compound	case	functional	remark	nuclear quadrupole coupling constant C_Q of ¹⁷O [MHz]	quadrupolar asymmetry
amorphous InGaZnO4 with a low mass density of 5.53 g cm⁻³	O atom (bonded to 1 In, 1 Ga and 2 Zn; 3.44 Å from the defect) at an O vacancy holding two H (charge +2; as one H on metal and a hydroxyl; the missing O was bonded to 4 In; nearest metals In at 2.3 Å, In at 2.3 Å, In at 2.3 Å, In at 2.6 Å and Ga at 3.6 Å)	r2SCAN meta-GGA	such values missed their lab check; a learned potential made the glass	2.86	0.12